Simulation summary

WC run on MgCd₄BeS₃Te₃ in Cm, no. 8 finished: mixing energy relative to Cd₅BeS₃Te₃ and Mg₅BeS₃Te₃ in the Cm structure = 1.148 meV atom⁻¹
r²SCAN50 run on Mg₄CdBeS₃Te₃ in Cm, no. 8 (remark: doubtful: it includes the strain energy of another functional's geometry) finished: mixing energy relative to Cd₅BeS₃Te₃ and Mg₅BeS₃Te₃ in the Cm structure = 10.40 meV atom⁻¹